Q: What does r2SCAN+rVV10 give for ErCsS2 in R-3m?
A: The bulk elastic modulus is 50 GPa.

Q: What does r²SCAN give for Ga2Ta4N in Pbam?
A: The L* value is 76, the CIE a* is 1, the CIELAB b* is 0.00 and the C* value in CIELAB color space is 1.